Calculated properties

| Compound | Space group | System | Functional | Remark | Mean inverse phonon lifetime at 2 THz from defect-induced force-constant changes alone [ns⁻¹] | Mean inverse phonon lifetime at 3 THz from defect-induced force-constant changes alone [ns⁻¹] | Mean inverse phonon lifetime at 4 THz from defect-induced force-constant changes alone [ns⁻¹] | Mean inverse phonon lifetime at 6 THz from defect-induced force-constant changes alone [ns⁻¹] | Mean inverse phonon lifetime at 8 THz from defect-induced force-constant changes alone [ns⁻¹] | Mean inverse phonon lifetime at 12 THz from defect-induced force-constant changes alone [ns⁻¹] |
|---|---|---|---|---|---|---|---|---|---|---|
| 3C-SiC | F-43m | tin on the silicon site (SnSi), neutral, 1e20 defects/cm³ | r²SCAN + T-matrix and Boltzmann transport | this method missed its lab check | 0.013 | 0.084 | 0.40 | 5.4 | 46 | 22 |